Simulation summary

We ran r2SCAN on Ti2B2O7 (C2/m) and found that its V/N is 8.9 Å^3/atom.